Computed values

formula	space group	system	method	remark	result
Ba2HfZrO6	P4/mmm, No. 123	neutral O vacancy (next to 2 Hf), 30-atom cell, from the pure elements	WC	doubtful: it includes the strain energy of another functional's geometry	E_f 7.14 eV
FeCoO2	P4/mmm, No. 123	-	PBEsol	not the ground state	a-axis length 2.990 Å; c-axis length 4.188 Å; calculated density 6.511 g/cc; average nearest-neighbor distance 2.094 Å; minimum nearest-neighbour distance 2.094 Å
Sc2AlN3	Cmcm	(001) surface, 6.5 Å film	PET-OMat-S (machine-learned potential)	-	specific surface energy 1.05 J/m^2
InGaAsSb	Pmm2, No. 25	(100) surface, 19.7 Å film	PET-MAD-S 1.6 (machine-learned potential)	-	specific surface energy 0.47 J/m^2